[one-shot HSE06 on r²SCAN+rVV10 orbitals and geometries] slab model of the orthorhombic Pca21 ZrO2 (111) surface (free-standing, 5 cation layers), polar axis [001], replacements of 3 O by 2 N, 1 per side per 46 Å² cell (remark: not checked against measurements; it may have no barrier to the lower form; only metastable): change in ionization potential relative to the bare film (from the bulk VBM, averaged over both surfaces) = -0.33 eV
[one-shot HSE06 on r²SCAN+rVV10 orbitals and geometries] substrate-free HfO2 film 6 cation layers thick, cut parallel to the (001) plane of the antipolar Pbca crystal, 2 adsorbed H2O per face per 52 Å² surface unit cell, indices based on a 10.0 × 5.2 × 5.0 Å unit cell (remark: not checked against measurements; sensitive to the arrangement of H): change in ionization potential relative to the bare film (from the bulk VBM, averaged over both surfaces) = -0.56 eV
[one-shot HSE06 on r²SCAN+rVV10 orbitals and geometries] unsupported (011) nanosheet comprising 8 cationic layers of m-Hf0.5Zr0.5O2 (P21/c), alternating Hf and Zr planes, 1 H2O adsorbed per 38 Å² cell on each surface (remark: not checked against measurements; sensitive to the arrangement of H): change in ionization potential relative to the bare film (from the bulk VBM, averaged over both surfaces) = -0.13 eV